| Crystal | Case | Method | Remark | Log10 of the net rate per site in s⁻¹, ignoring competing reactions (150 °C) | Log10 of the net rate per site in s⁻¹, ignoring competing reactions (250 °C) | Log10 of the net rate per site in s⁻¹, ignoring competing reactions (350 °C) |
|---|---|---|---|---|---|---|
| TiN (100), bare | reaction Ru(EtCp)2 → C14H17Ru* + H* (by C-H scission, on the surface's metal atoms; Ru(EtCp)2 = bis(ethylcyclopentadienyl)ruthenium) at a full inhibitor layer of (dimethylamino)dimethyl(octyl)silane (bound by SiMe2(nOct)(NMe2) → SiC12H28N* + ½ H2; 1.1 per nm²), in-plane cell area 1.78 nm², pressure of the gas 10 Pa | transition-state theory on optB88-vdW//r2SCAN+rVV10 | not checked against measurements; assumes that the H is carried off; its electronic state is in doubt; with estimated vibrations | -11.4 | -9.4 | -8.1 |
| amorphous HfO$_2$ film surface with an areal OH density of 6.7/nm² | reaction Hf(NMe2)4 → HfC8H24N4(H)* (in which the surface's O-H bond parts, with what it took from the surface in brackets; Hf(NMe2)4 = tetrakis(dimethylamido)hafnium) at a full inhibitor layer of p-toluidine (bound by toluidine + OH* → C7H8N* + H2O; 4.2 per nm²), less one molecule per cell,, in-plane cell area 1.19 nm², pressure of the gas 10 Pa | transition-state theory on HSE06-D3(BJ)//r2SCAN+rVV10 | not checked against measurements; one patch of a glass that a learned potential made; the product can fall back, so it assumes a further step that takes 1 s; with estimated vibrations | -14.1 | -15.4 | -16.2 |
| amorphous SiO$_2$ film surface with an areal OH density of 4.1/nm² | reaction CoCp(CO)2 → Co(C5H5)(CO)* + CO (CoCp(CO)2 = dicarbonyl(cyclopentadienyl)cobalt) at a full inhibitor layer of bis(dimethylamino)dimethylsilane (bound by SiMe2(NMe2)2 + H* → SiC4H12N* + C2H7N; 2.1 per nm²), less one molecule per cell,, in-plane cell area 1.45 nm², pressure of the gas 10 Pa | transition-state theory on HSE06-D3(BJ)//r2SCAN+rVV10 | not checked against measurements; one patch of a glass that a learned potential made; the reference layer relaxed to a lower form; the slab has a lower form; with estimated vibrations | -16.0 | -13.0 | -10.9 |
| bare Cu(111) slab | reaction Cu-[C4H11Si]* + HfCl4 → Cu-HfCl3* + [C4H11Si]Cl at a full inhibitor layer of butylsilane (bound by SiH3(nBu) → SiC4H11* + ½ H2; 6.1 per nm²), less one molecule per cell,, in-plane cell area 1.48 nm², pressure of the gas 10 Pa | transition-state theory on optB88-vdW//r2SCAN+rVV10 | not checked against measurements; from a constrained structure, not a true saddle; with estimated vibrations | -22.8 | -18.5 | -15.5 |
| bare W(110) | reaction Si(OH)(OtBu)3 → Si(OH)(OtBu)2* + OtBu* (Si(OH)(OtBu)3 = tris(tert-butoxy)(hydroxy)silane) at a full inhibitor layer of (dimethylamino)trimethylsilane (bound by SiMe3(NMe2) → SiC5H14N* + ½ H2; 2.0 per nm²), less one molecule per cell,, 1.48 nm² cell, gas at 10 Pa | transition-state theory on rev-vdW-DF2//r2SCAN+rVV10 | not checked against measurements; an unconfirmed saddle; the product can fall back, so it assumes a further step that takes 1 s; with estimated vibrations | -16.4 | -16.4 | -16.4 |